## WCr₇Ho₈O₃₂ (I222)
r2SCAN+U results
mass density: 6.26 g/cm^3
energy relative to competing phases: 24 meV/atom

## Cu₂Ca₂Li (Cmmm)
r2SCAN+rVV10 results
mass density: 3.02 g/cm^3
energy relative to competing phases: 26 meV/atom
atomization energy per atom: 2.90 eV atom⁻¹
density of states at the Fermi level: 0.53 per eV per atom

## Pb₂B₂O₅ (P1)
r²SCAN results
mass density: 7.04 g/cm^3
energy relative to competing phases: -9 meV/atom
atomization energy per atom: 5.64 eV atom⁻¹

## Gd2Zr2O7 (Fd-3m)
r2SCAN+rVV10 results
mass density: 6.90 g/cm^3
energy relative to competing phases: 18 meV/atom
atomization energy per atom: 7.47 eV atom⁻¹

## Dy2InTe (R-3m)
r2SCAN+rVV10 results
mass density: 8.19 g/cm^3
energy relative to competing phases: 89 meV/atom
density of states at the Fermi level: 0.37 per eV per atom

## Al₂CoMg (Cmcm)
r²SCAN results
mass density: 3.69 g/cm^3
energy relative to competing phases: 145 meV/atom
atomization energy per atom: 3.59 eV atom⁻¹
density of states at the Fermi level: 0.50 per eV per atom

## Sb₂AsS₂ (C2/m)
r2SCAN+rVV10 results
mass density: 5.18 g/cm^3
energy relative to competing phases: -9 meV/atom
atomization energy per atom: 3.19 eV atom⁻¹
observed: density = 5.21 g/cm³ (paakkonenite)

## Cd₄OF₆ (P4₂/nmc)
r²SCAN results
mass density: 6.31 g/cm^3
energy relative to competing phases: -4 meV/atom
atomization energy per atom: 3.40 eV atom⁻¹

## olivine-type MnCaGeO₄
r2SCAN+U results
mass density: 4.08 g/cm^3
energy relative to competing phases: -16 meV/atom

## Mg₂MnP₂O₈ (P2₁/c)
r2SCAN+U results
mass density: 2.96 g/cm^3
energy relative to competing phases: 4 meV/atom

## Ca₂PN₃ (Cmce)
r²SCAN results
mass density: 3.38 g/cm^3
energy relative to competing phases: -228 meV/atom
atomization energy per atom: 4.98 eV atom⁻¹

## Li2MgSnS4 (Pmn21)
r²SCAN results
mass density: 2.66 g/cm^3
energy relative to competing phases: -12 meV/atom
atomization energy per atom: 3.71 eV atom⁻¹

## Tb4Rh7Sb6 (Im-3m)
r2SCAN+rVV10 results
mass density: 10.48 g/cm^3
energy relative to competing phases: -42 meV/atom
density of states at the Fermi level: 0.47 per eV per atom

## Cu3PS4 (Pmn21)
r²SCAN results
mass density: 4.24 g/cm^3
energy relative to competing phases: -64 meV/atom
atomization energy per atom: 3.73 eV atom⁻¹

## TmFeO₃ (thulium orthoferrite) (Pnma)
r2SCAN+U results
mass density: 8.27 g/cm^3
energy relative to competing phases: -24 meV/atom
observed: density = 8.155 g/cm³ (single crystal, X-ray density, X-ray diffraction)

## SnTi₂O₆ (P3̄1m)
r²SCAN results
mass density: 5.33 g/cm^3
energy relative to competing phases: 45 meV/atom
atomization energy per atom: 6.09 eV atom⁻¹

## Mg2Si (Fm-3m)
r2SCAN+rVV10 results
mass density: 2.01 g/cm^3
energy relative to competing phases: -78 meV/atom
atomization energy per atom: 3.02 eV atom⁻¹
observed: density = 1.988 g/cm³ (CaF2 type)

## BiHgTi₆ (Pm3̄)
r²SCAN results
mass density: 8.00 g/cm^3
energy relative to competing phases: 16 meV/atom
atomization energy per atom: 4.01 eV atom⁻¹
density of states at the Fermi level: 1.17 per eV per atom

## CsCuSe4 (P212121)
r2SCAN+rVV10 results
mass density: 4.95 g/cm^3
energy relative to competing phases: -1 meV/atom
atomization energy per atom: 3.12 eV atom⁻¹

## TiHfN (Cmmm)
r²SCAN results
mass density: 9.64 g/cm^3
energy relative to competing phases: 19 meV/atom
atomization energy per atom: 6.67 eV atom⁻¹
density of states at the Fermi level: 0.42 per eV per atom

## 1T-SnSe2 (P-3m1)
vdW-DF-cx results
mass density: 5.96 g/cm^3
energy relative to competing phases: -24 meV/atom
observed: density = 6.01 g/cm³ (trigonal)

## TiCa₂O₄ (I4/mmm)
r2SCAN+rVV10 results
mass density: 3.71 g/cm^3
energy relative to competing phases: 43 meV/atom
atomization energy per atom: 6.36 eV atom⁻¹

## Zr₄ScN₅ (I4/m)
r²SCAN results
mass density: 6.69 g/cm^3
energy relative to competing phases: 5 meV/atom
atomization energy per atom: 7.07 eV atom⁻¹
density of states at the Fermi level: 0.29 per eV per atom

## Ru₅CoSc₆ (Immm)
r²SCAN results
mass density: 7.12 g/cm^3
energy relative to competing phases: 6 meV/atom
atomization energy per atom: 5.55 eV atom⁻¹
density of states at the Fermi level: 0.64 per eV per atom

## Sn₂Pt₃Sb₄ (Pm)
r²SCAN results
mass density: 10.21 g/cm^3
energy relative to competing phases: 4 meV/atom
atomization energy per atom: 4.25 eV atom⁻¹
density of states at the Fermi level: 0.26 per eV per atom

## ordered Cd₀.₂₅Zn₀.₇₅Se (P4̄3m)
r2SCAN+rVV10 results
mass density: 5.43 g/cm^3
energy relative to competing phases: 13 meV/atom
atomization energy per atom: 2.93 eV atom⁻¹

## Cu₂SmGe₂ (I4/mmm)
r²SCAN results
mass density: 8.22 g/cm^3
energy relative to competing phases: -84 meV/atom
density of states at the Fermi level: 0.24 per eV per atom

## SnNi₅Lu (Pnma)
r2SCAN+rVV10 results
mass density: 10.30 g/cm^3
energy relative to competing phases: -8 meV/atom
atomization energy per atom: 5.00 eV atom⁻¹
density of states at the Fermi level: 0.82 per eV per atom

## Ag2CdSiTe4 (I-42m)
r2SCAN+rVV10 results
mass density: 5.81 g/cm^3
energy relative to competing phases: 13 meV/atom
atomization energy per atom: 2.99 eV atom⁻¹

## CaZrO3 (R3c)
r²SCAN results
mass density: 4.50 g/cm^3
energy relative to competing phases: 12 meV/atom
atomization energy per atom: 6.84 eV atom⁻¹
observed: CaZrO3 (perovskite type, Pnma): density = 4.621 g/cm³ (X-ray cell volume)

## Ag₅Mg₅La₂ (Pmmm)
r²SCAN results
mass density: 5.75 g/cm^3
energy relative to competing phases: 7 meV/atom
atomization energy per atom: 2.80 eV atom⁻¹
density of states at the Fermi level: 0.64 per eV per atom

## GaZnAgSe₃ (I4̄2d)
r2SCAN+rVV10 results
mass density: 5.59 g/cm^3
energy relative to competing phases: 15 meV/atom
atomization energy per atom: 3.27 eV atom⁻¹